compound, symmetry, case, method, remark, result
DEZ adsorbed on the clean Cu(100) surface, -, "molecular adsorption, coverage 0.99 nm⁻²", vdW-DF2, -, shortest bond from adsorbate Zn to surface Cu 2.75 Å
rutile MgF2, P42/mnm, interstitial Zn, DD-RSH-CAM, a further charge may be stable; a lower state may be missing; the guest may have taken a host atom's site; this method missed its lab check, highest stable charge state 2 e
TiAl, P4/mmm, "freestanding 1.83-nm-thick (001)-oriented thin film, indices of the four-atom cell, 9 atomic layers, both faces Al-terminated, 300 K, current along [100]", RPBE on rescaled r²SCAN geometries, not checked against measurements, ballistic-limit G/W 15.4 G₀/nm; ballistic conductance per unit area 0.647 ×10¹⁵ S/m²; Sharvin conductance per unit area relative to the bulk value 0.762; σ/σ_bulk (same constant τ) 0.688
wurtzite GaN with 25% Zn and 25% Hf on the cation sublattice, -, "single-domain, fully relaxed Ga₂₄Zn₁₂Hf₁₂N₄₈ supercell, one special quasi-random structure", LDA, not checked against measurements, "piezoelectric stress constant e33 2.75 C/m²; piezoelectric stress constant e31 -0.56 C/m²; piezoelectric stress constant e15 -0.29 C/m²; e31,f -2.32 C/m²"